Simulation summary

crystal & system & theory & remark & stable charge state q for all Fermi levels in the gap of the WS$_{2}$ monolayer [e] \\
\hline
O vacancy plus Cl close to the interface between amorphous HfO$_{2}$ and a WS$_{2}$ monolayer & 1.1 Å from interface 1 on the amorphous HfO$_{2}$ side & HISS & one site in one model; shallow levels aren't counted & 1 \\